First-principles data

PET-OMAD-S+D3(BJ) (machine-learned potential) predicts that an isolated sheet of BiSbSe3 (+2.25% in-plane biaxial strain) has an E_strain of 5.811 meV/atom and an average in-plane stress σ_2D (+ tensile, − compressive) of 1.427 N/m.